First-principles data

aniline adsorbed on bare monoclinic WO3(001), coverage 0.92 per nm², intact by rev-vdW-DF2//r²SCAN+rVV10 -> adsorbate binding energy Eb (more negative = stronger binding) -1.35 eV
polar orthorhombic (Pca21) ZrO2 with Ba on 6.25% of the cation sites and W on 6.25% of the cation sites, stress-free, one quasi-random Zr28Ba2W2O64 cell, single domain, axis 1 the long one and 3 along the polarization as counted from fluorite by r²SCAN+rVV10 (remark: not checked against measurements; functionals disagree widely) -> piezoelectric strain coefficient d33,f of a laterally clamped film, along c -12.66 pm/V
CH2C_ads → CH2_ads + C_ads on Ni2Si(100) (δ phase, Ni surface termination, Miller indices for b < a < c) by RPBE//rev-vdW-DF2 -> activation energy (Ea) relative to the adsorbed reactant state 1.68 eV
gas-phase dissociation Ta(NtBu)Cl3⁺ → Ta(NtBu)Cl2 + Cl⁺ by ωB97M-V//ωB97X-D3(BJ) (remark: not checked against measurements) -> 0 K dissociation energy 8.77 eV
Si0.75Ge0.25(001)-2×1 with H surface coverage, in-plane lattice constant fixed to that of Si (ε = −1.0%), reaction SiH4(g) + H* → SiH3* + H2(g) (exchange with a surface group; the molecule's Si atom gives one of its own H atoms to the leaving group, and takes the surface's) at a surface Si atom, 2.36 nm² supercell by ωB97M-V//r²SCAN+rVV10 (remark: not checked against measurements; one random arrangement of the alloy) -> precursor-state adsorption energy before reaction (negative = bound) -0.27 eV, energy of reaction between isolated reactants and isolated products -0.09 eV, E(adsorbed products) − E(separated reactants), before desorption -0.13 eV, desorption energy of the gas-phase product 0.03 eV
a-In–Ga–Zn–O with cation ratio In:Ga:Zn = 5:1:6, interstitial H (charge 0; as H on metal; nearest metals Zn at 1.7 Å, Zn at 1.8 Å, Ga at 2.9 Å, In at 3.0 Å and Zn at 3.1 Å) by LAK on r²SCAN geometries (remark: not checked against measurements; a learned potential made the glass; the structure isn't a minimum in HSE06; this form is never the stable one in HSE06) -> standard deviation of the full EPR spectrum due to In, Ga and H hyperfine splittings 12.4 mT, root-mean-square width of the entire electron spin resonance spectrum arising from indium, gallium and hydrogen hyperfine interactions (neglecting the nucleus that broadens it most) 9.6 mT, unpaired-spin participation ratio relative to the cell size (about 160 atoms) 0.118
polar orthorhombic HfO2 (space group 29) with cation-site Gd at 6.25% and compensating O vacancies on 1.56% of the O sublattice, fully relaxed Hf30Gd2O63 supercell, one special quasi-random structure by LDA (remark: not checked against measurements) -> unit-cell dimension a 5.199 Å, unit-cell edge b 4.996 Å, unit-cell parameter c 5.029 Å
free pair of neutral neon and cadmium atoms, lowest state found, E(AB) − E(A) − E(B) by scalar-relativistic CCSD(T) (remark: not checked against measurements) -> E_int at R = 1.8 Å 3.076 eV, E_int at R = 2 Å 1.550 eV, E_int at R = 2.2 Å 0.820 eV, E_int at R = 2.4 Å 0.444 eV, E_int at R = 2.6 Å 0.240 eV, E_int at R = 2.8 Å 0.128 eV
HCHO precursor or reactant on an unpassivated monoclinic HfO2(-111) surface, coverage 0.76 × 10¹⁴ cm⁻², molecular state by r²SCAN+rVV10 (remark: a bond of the surface opens) -> shortest O-Hf bond length between adsorbate and surface 1.96 Å, shortest C-O bond length between adsorbate and surface 1.45 Å, largest change in d(C–O) from the free to the adsorbed molecule 0.158 Å, largest change in d(C–H) from the free to the adsorbed molecule -0.013 Å
Mg-doped wurtzite ZnO (50% of cations replaced), dopants in full columns along [0001], no external stress, supercell composition Zn24Mg24O48 by r²SCAN+rVV10 -> effective number of nearest neighbors of Zn 4.0, average first-shell bond length of Zn 1.973 Å, effective number of nearest neighbors of Mg 4.0, average first-shell bond length of Mg 1.963 Å, effective number of nearest neighbors of O 4.0, average first-shell bond length of O 1.968 Å
bare Pt(111), O atom (in C5MoO5; bonded to C; O-C 1.14 Å; one of 2 alike) of the adsorbed product of the step Mo(CO)6 → Mo(CO)5* + CO*, coverage 0.94 per nm² by PBEsol ΔSCF on r²SCAN+rVV10 geometries (remark: not checked against measurements; the program warned about the relaxation's electronic state; the product may have lower forms) -> O 1s binding energy plus the adsorbate-free surface's work function, minus the 1s binding energy of O bonded to C in gaseous hexacarbonylmolybdenum -1.92 eV
α-Ga2O3, hafnium replacing gallium, growth conditions chosen to minimise the dopant's formation energy, chemical potentials of -4.74 eV (Hf) and -0.17 eV (Ga) referenced to the elements by r²SCAN with HSE06 band edges (remark: not checked against measurements) -> formation energy (charge +1, Fermi level at VBM) -2.57 eV, defect formation enthalpy with the Fermi energy at midgap -0.25 eV
α-cristobalite SiO2(101) with 4.9 single Si-OH groups per nm², reaction O-MoCl3(OH)* + H2O → O-MoCl2(OH)2* + HCl (co-reactant's ligand exchange; following O-H* + MoCl5 → O-MoCl4* + HCl and then O-MoCl4* + H2O → O-MoCl3(OH)* + HCl; the grafted Mo is bonded to one O of the surface), 1.63 nm² supercell by rev-vdW-DF2//r²SCAN+rVV10 (remark: not checked against measurements) -> precursor-state adsorption energy before reaction (negative = bound) -0.98 eV, energy of reaction between isolated reactants and isolated products 0.19 eV, overall reaction energy at the best site found, separated reactants to separated products 0.14 eV, E(adsorbed products) − E(separated reactants), before desorption -0.33 eV, desorption energy of the gas-phase product 0.52 eV
otherwise H-covered Si(110), reaction Ge2H6(g) → GeH3* + GeH3* (dissociative adsorption) at two bonded surface atoms (bare Ge and bare Ge), 1.25 nm² cell by RPBE//r²SCAN+rVV10 (remark: r2SCAN+rVV10 missed its lab check on barriers) -> activation energy from the adsorbed state 0.84 eV, energy of the transition state above the separated reactants 1.06 eV, overall activation energy, largest rise from any state to a later one 1.06 eV
zinc-blende InAs, silicon replacing indium, using elemental reference phases for the atomic chemical potentials by HSE (remark: not checked against measurements) -> defect formation enthalpy with the Fermi energy at midgap 0.47 eV, preferred defect charge q with the electron chemical potential at mid-gap 1 e, formation energy (charge +1, Fermi level at VBM) 0.26 eV
amorphous InGaZnO4 capped with amorphous SiO2, In atom (bonded to 5 O at 1.98 to 2.24 Å; 0.2 Å into the amorphous SiO2 from the interface) in a stack by HSE06 ΔSCF (remark: atoms' shifts narrowly missed their lab check; one small model of the interface; includes this model's interface dipole) -> In 3d binding energy shift relative to the average inside the amorphous InGaZnO4 0.32 eV
bare W(110), tricarbonyl(cycloheptatriene)molybdenum adsorbed on a full inhibitor layer of aniline (bound by aniline → C6H6N* + ½ H2; 2.0 per nm²), less one molecule per cell,, 1.48 nm² cell by optB88-vdW//r²SCAN+rVV10 (remark: not checked against measurements; the adsorbed molecule has taken so much charge that it has all but reacted) -> energy change on adsorption of the intact molecule (negative if bound) -4.83 eV
reaction 7 Al(CH3CH(CH2)CH3)3(g) + Ti(N(CH3)2)4(g) → Al3Ti(s) + 4 Al(CH3CH(CH2)CH3)2(N(CH3)2)(g) + 13/2 CH3CH(CH3)CH3(g) + 13/2 CH3C(CH2)CH3(g) by CCSD(T) with measured sublimation enthalpies and rev-vdW-DF2's formation energy of the solid -> reaction enthalpy ΔH at T = 298 K -1.43 eV
H2Se on unpassivated TiN(100), coverage 0.86 × 10¹⁴ cm⁻², molecular state by r²SCAN+rVV10 (remark: the program warned about an electronic state) -> shortest Se-Ti bond length between adsorbate and surface 2.81 Å, largest change in d(Se–H) from the free to the adsorbed molecule 0.009 Å
the gas-phase reaction SiCl3OCH3 → SiCl3OCH2 + H by r²SCAN-D4//PBE0-D3(BJ) (remark: not checked against measurements) -> enthalpy of reaction at 298 K 391.9 kJ/mol
diamond cubic Si (space group Fd-3m), substitutional antimony paired with a single vacancy, overall spin moment 0 μB when the defect charge is +1, 1 μB when it is 0 by HSE (remark: the spin is unsure) -> E(+/0) - E_VBM 0.20 eV, E_CBM - E(+/0) 0.94 eV
InGaZnO4 with an amorphous structure, O atom (neighbours Ga at 1.81 Å (which has 4 O), Ga at 1.94 Å (5 O), In at 2.07 Å (5 O)), quenched sample no. 6, free of defects, convolved with a 1 eV broadening function, energies calibrated on the observed peak of ZnO by r²SCAN with a full core hole (remark: not checked against measurements; a learned potential made the glass) -> absolute height of the 1st of 4 peaks in the oxygen K-edge absorption spectrum 1.08 Mb, O K-edge XAS peak cross-section (peak 2 of 4) 0.69 Mb, O K-edge XAS peak height (absolute cross section, 3rd of 4 peaks) 0.77 Mb, O K-edge NEXAFS peak height (absolute cross section, 4th of 4 peaks) 0.57 Mb
Ge-H scission by HF2⁻ (aq., Ge(SiH3)2(OH)-H cluster for SiGe), microsolvated by 3 additional H2O, c(etchant) = 1 mol/L, direct path without an adduct by r²SCAN-D4/SMD//B3LYP-D4 (remark: this method missed its lab check; ωB97M-V's barriers for Ge and SiGe are far above those from measured etch rates) -> Gibbs free energy of activation ΔG‡ at 25 °C for the greatest climb from the reactants or any previously reached minimum 94.1 kJ/mol, per-bond log10 TST rate (rate in s⁻¹) for 1 M etchant at T = 25 °C -3.7
β-Si3N4(0001) with 6.0 OH and 6.0 NH per nm², carrying the product of Mo(CO)6 → Mo(CO)5* + CO, H2 adsorbed, surface cell area 1.50 nm² by transition-state theory on HSE06-D3(BJ)//r²SCAN+rVV10 (remark: not checked against measurements; the slab has a lower form) -> lg(k_des/s⁻¹), molecular desorption, T = 350 °C 13.0, lg(k_des/s⁻¹), molecular desorption, T = 450 °C 13.0